compound	space group	case	functional	volume [Å³/atom]
BeCdGeO4	I-4	-	r²SCAN	12.1
NaAu3HfTe4	P-43m	-	r²SCAN	31.0
Al3Mo5	Imm2	-	GGA-PBEsol	15.0
KAlSe2O8	P-3m1	at 8 GPa	GGA-PBEsol	12.7
Ti2IrPtNi2Tl2	P-4m2	-	HSE	15.6
FeNiCu2	P4mm	-	PET-OMat-S (machine-learned potential)	11.5
Cd4Mg3S2Se5	R3m	+2.4% biaxial strain in the (11-20) plane	r²SCAN	21.8
NbMnCoPt	Pmmm	-	GGA-PBEsol	13.2
Ti4SnS10	C2/m	ε_biax = +3.6% in the (001) plane	HSE06+D3	21.4
Ti4CN3	Cmmm	-	MS0	9.7
CAl4Cl6O	R3m	pressure: 1 GPa	HSE06+D3	25.2
SrMg2Hg6	Immm	+3.6% biaxial strain in the (001) plane	r²SCAN	26.0
InLaS2	R-3m	-	OFR2	27.0
Nb2RuAl3	P63/mmc	-	HSE	15.3
Ag4Au4Al	Cm	ε_biax = -2% in the (001) plane	GGA-PBEsol	16.4
Ag2TiGaO4	C2/m	-	GGA-PBEsol	12.1
W3Pb	Pm-3n	-	PET-OMat-S (machine-learned potential)	17.6
FePb	P6/mmm	-	GGA-PBEsol	19.1
carbon diselenide	Cmce	-	HSE06+D3	33.2
RbKSc2P2O	I4mm	-	BEEF-vdW	23.5
Na2WF6	Immm	-	r²SCAN	11.9
ordered PbCdS1.5Te0.5	P4mm	-	GGA-PBEsol	25.5
Zr6NiSe2	P-62m	-	r²SCAN	19.5
Cd4PbTe5	R-3m	-	MACE-MPA-0 (machine-learned potential)	30.2